According to ωB97M-V//ωB97X-D3(BJ), the gas-phase dissociation ZrPhCl3⁺ → ZrPhCl2⁺ (rearranged) + Cl (remark: not checked against measurements) has a dissociation energy at 0 K of 2.85 eV.